amorphous-phase InGaZnO₄, O atom (bonded to 3 In and 1 Zn; 3.13 Å from the defect) at an O vacancy holding one H (charge -1; as H on metal; the missing O was bonded to 1 In, 1 Ga and 1 Zn; nearest metals In at 1.6 Å, Ga at 1.7 Å, Zn at 2.5 Å, Zn at 2.7 Å and Ga at 3.7 Å)
functional: r2SCAN meta-GGA
remark: such values missed their lab check; a learned potential made the glass; metals trap two of the electrons, and in HSE06 such forms are almost never as stable as charge +1; the sign means little, as η is near 1
¹⁷O QCC (C_Q): -2.58 MHz
electric field gradient asymmetry parameter: 1

originally adsorbate-free (111) facet of bixbyite In₂O₃ after an uptake of 3.4 HBr per nm², removal of one surface atom as InBr3(g), 1.78 nm² cell
functional: HSE06//r²SCAN+rVV10
remark: not checked against measurements; an upper bound
removal energy at the easiest site found, with any ligands taken from the surface: 4.04 eV